Computed values

formula  case  theory  remark  ionization energy shift with respect to the bare film (referenced to the bulk band edge, average of both faces) [eV]
free-standing HfO2 slab (parent phase: antipolar orthorhombic Pbca, orientation: (100), cation layers: 6)  H2O adsorbed on both surfaces at 1 per 26 Å² each, indexed to lattice parameters 10.0, 5.2 and 5.0 Å  one-shot HSE06 on r2SCAN+rVV10 orbitals and geometries  not checked against measurements; sensitive to the arrangement of H  -0.90
freestanding (111)-oriented Hf0.5Zr0.5O2 thin film 8 cation layers thick, cut from the ferroelectric orthorhombic Pca2_1 phase  polar c axis, layer-by-layer Hf/Zr ordering, OH⁻ and H⁺ adsorbed on the positive and negative faces respectively, each at 1 per 45 Å²  one-shot HSE06 on r2SCAN+rVV10 orbitals and geometries  not checked against measurements; sensitive to the arrangement of H  -0.61
t-ZrO2 (101) slab in vacuum (P42/nmc, 5 cation layers)  Miller indices referred to a 3.6 × 3.6 × 5.2 Å cell, NH substituted for O, 2 per 45 Å² surface cell on each side  one-shot HSE06 on r2SCAN+rVV10 orbitals and geometries  not checked against measurements; sensitive to the arrangement of H  -0.90